Formula, Space group, System, Functional, Remark, Eb (positive if bound) [eV]
copper, Fm-3m, "Mn_Cu + H_i defect complex, separated by 3.13 Å, 3 host atoms adjacent to both, 6 Cu around H, 108-site supercell", r2SCAN meta-GGA, not checked against measurements, -0.030
aluminium, Fm-3m, "Mo_Al + H_i defect complex, separated by 1.75 Å, 4 host atoms adjacent to both, 5 Al around H, 108-site supercell", r2SCAN meta-GGA, not checked against measurements, 0.218